DFT results

We ran r²SCAN on IrCu7Zn4 (P-1) and found that its average Bader volume per Ir atom is 18.3 Å^3, its average Bader volume per Cu atom is 11.9 Å^3 and its average Bader volume per Zn atom is 11.8 Å^3.
We ran r2SCAN+rVV10 on Sr5GeBi2 (Pnma) and found that its average Bader volume per Sr atom is 23.4 Å^3, its average Bader volume per Ge atom is 53.6 Å^3 and its average Bader volume per Bi atom is 61.1 Å^3.
When tetragonal Ca₂Ir₄GeAs₃ (#115) is calculated with r²SCAN, the average Bader volume per Ca atom is 13.0 Å^3, the average Bader volume per Ir atom is 21.8 Å^3, the average Bader volume per Ge atom is 14.5 Å^3 and the average Bader volume per As atom is 17.0 Å^3.
When orthorhombic Pd₆Ag₅Bi (#71) is calculated with r²SCAN, the average Bader volume per Pd atom is 16.9 Å^3, the average Bader volume per Ag atom is 16.1 Å^3 and the average Bader volume per Bi atom is 18.5 Å^3.
We ran r²SCAN on tetragonal MgAgZn₂ (#119) and found that its average Bader volume per Mg atom is 5.8 Å^3, its average Bader volume per Ag atom is 22.7 Å^3 and its average Bader volume per Zn atom is 17.8 Å^3.
When monoclinic Ba₃PtSn₃ (#12) is calculated with r²SCAN, the average Bader volume per Ba atom is 31.0 Å^3, the average Bader volume per Pt atom is 31.8 Å^3 and the average Bader volume per Sn atom is 39.0 Å^3.
When orthorhombic LaY₆Pd₃ (#36) is calculated with r²SCAN, the average Bader volume per La atom is 32.1 Å^3, the average Bader volume per Y atom is 21.9 Å^3 and the average Bader volume per Pd atom is 37.9 Å^3.
When cubic YbPt₃ (#221) is calculated with r²SCAN, the average Bader volume per Yb atom is 12.2 Å^3 and the average Bader volume per Pt atom is 18.4 Å^3.
We ran r²SCAN on orthorhombic Ca₂Rh₃Ir₂B₄ (#69) and found that its average Bader volume per Ca atom is 12.7 Å^3, its average Bader volume per Rh atom is 17.4 Å^3, its average Bader volume per Ir atom is 19.5 Å^3 and its average Bader volume per B atom is 8.6 Å^3.
When orthorhombic ZrAgZn₂ (#63) is calculated with r²SCAN, the average Bader volume per Zr atom is 16.1 Å^3, the average Bader volume per Ag atom is 20.4 Å^3 and the average Bader volume per Zn atom is 15.8 Å^3.
We ran r²SCAN on tetragonal ScMg₂Rh₅P₂ (#127) and found that its average Bader volume per Sc atom is 10.3 Å^3, its average Bader volume per Mg atom is 5.7 Å^3, its average Bader volume per Rh atom is 20.4 Å^3 and its average Bader volume per P atom is 13.5 Å^3.
When monoclinic Ag₂Zn₂Ga₇ (#15) is calculated with r²SCAN, the average Bader volume per Ag atom is 19.8 Å^3, the average Bader volume per Zn atom is 15.0 Å^3 and the average Bader volume per Ga atom is 18.5 Å^3.
We ran r²SCAN on tetragonal CsTaN₂ (#122) and found that its average Bader volume per Cs atom is 33.7 Å^3, its average Bader volume per Ta atom is 12.3 Å^3 and its average Bader volume per N atom is 19.6 Å^3.
We ran r2SCAN+U on pyroxene NaGe₂VO₆ and found that its average Bader volume per Na atom is 8.0 Å^3, its average Bader volume per Ge atom is 7.6 Å^3, its average Bader volume per V atom is 8.1 Å^3 and its average Bader volume per O atom is 14.1 Å^3.
We ran r²SCAN on monoclinic Ta₂Nb₃C₄ (#12) and found that its average Bader volume per Ta atom is 14.5 Å^3, its average Bader volume per Nb atom is 11.9 Å^3 and its average Bader volume per C atom is 11.4 Å^3.
When rhombohedral SnVS₂ (#166) is calculated with r²SCAN, the average Bader volume per Sn atom is 27.6 Å^3, the average Bader volume per V atom is 9.2 Å^3 and the average Bader volume per S atom is 22.9 Å^3.
We ran r²SCAN on K2CdPt2O6 (C2/m) and found that its average Bader volume per K atom is 18.5 Å^3, its average Bader volume per Cd atom is 14.1 Å^3, its average Bader volume per Pt atom is 13.6 Å^3 and its average Bader volume per O atom is 13.2 Å^3.
We ran r²SCAN on orthorhombic Ca₂Mg₅Ag₅ (#47) and found that its average Bader volume per Ca atom is 16.5 Å^3, its average Bader volume per Mg atom is 10.4 Å^3 and its average Bader volume per Ag atom is 36.5 Å^3.
We ran r2SCAN+rVV10 on orthorhombic Cs₂Ag₂TiSe₄ (#21) and found that its average Bader volume per Cs atom is 36.8 Å^3, its average Bader volume per Ag atom is 23.0 Å^3, its average Bader volume per Ti atom is 10.7 Å^3 and its average Bader volume per Se atom is 35.0 Å^3.
When orthorhombic Pt₄CuZn₈ (#25) is calculated with r²SCAN, the average Bader volume per Pt atom is 19.6 Å^3, the average Bader volume per Cu atom is 12.1 Å^3 and the average Bader volume per Zn atom is 12.1 Å^3.
We ran r²SCAN on HfTi3Nb (P-1) and found that its average Bader volume per Hf atom is 22.0 Å^3, its average Bader volume per Ti atom is 15.8 Å^3 and its average Bader volume per Nb atom is 22.8 Å^3.
When monoclinic CrRh₃Ir₂ (#11) is calculated with r²SCAN, the average Bader volume per Cr atom is 9.2 Å^3, the average Bader volume per Rh atom is 13.9 Å^3 and the average Bader volume per Ir atom is 15.8 Å^3.
When cubic SrCaPdAg (#216) is calculated with r²SCAN, the average Bader volume per Sr atom is 19.2 Å^3, the average Bader volume per Ca atom is 15.2 Å^3, the average Bader volume per Pd atom is 34.7 Å^3 and the average Bader volume per Ag atom is 32.4 Å^3.
When orthorhombic Pd₆In₅Ga (#65) is calculated with r²SCAN, the average Bader volume per Pd atom is 18.2 Å^3, the average Bader volume per In atom is 16.4 Å^3 and the average Bader volume per Ga atom is 12.8 Å^3.
We ran r2SCAN+rVV10 on orthorhombic Sb(SH)S (#62) and found that its average Bader volume per Sb atom is 21.7 Å^3, its average Bader volume per H atom is 6.3 Å^3 and its average Bader volume per S atom is 26.4 Å^3.
When FeTi(PO4)2 (P21/m) is calculated with r2SCAN+U, the average Bader volume per Fe atom is 10.1 Å^3, the average Bader volume per Ti atom is 7.2 Å^3, the average Bader volume per P atom is 2.8 Å^3 and the average Bader volume per O atom is 15.0 Å^3.
When BaPbF6 (R-3m) is calculated with r²SCAN, the average Bader volume per Ba atom is 23.6 Å^3, the average Bader volume per Pb atom is 13.1 Å^3 and the average Bader volume per F atom is 15.0 Å^3.
We ran r²SCAN on orthorhombic NiRhZnIn (#47) and found that its average Bader volume per Ni atom is 13.1 Å^3, its average Bader volume per Rh atom is 17.3 Å^3, its average Bader volume per Zn atom is 11.9 Å^3 and its average Bader volume per In atom is 14.7 Å^3.
When HfV5Ga6 (Cmmm) is calculated with r²SCAN, the average Bader volume per Hf atom is 14.9 Å^3, the average Bader volume per V atom is 12.3 Å^3 and the average Bader volume per Ga atom is 17.2 Å^3.
When tetragonal Y₂Rh₃ZnGa₄ (#115) is calculated with r²SCAN, the average Bader volume per Y atom is 15.7 Å^3, the average Bader volume per Rh atom is 22.3 Å^3, the average Bader volume per Zn atom is 15.1 Å^3 and the average Bader volume per Ga atom is 16.0 Å^3.
When Ga6Al (P4/mmm) is calculated with r²SCAN, the average Bader volume per Ga atom is 18.8 Å^3 and the average Bader volume per Al atom is 13.7 Å^3.
We ran r²SCAN on cubic Fe₂AlSi (#225) and found that its average Bader volume per Fe atom is 13.5 Å^3, its average Bader volume per Al atom is 4.0 Å^3 and its average Bader volume per Si atom is 11.8 Å^3.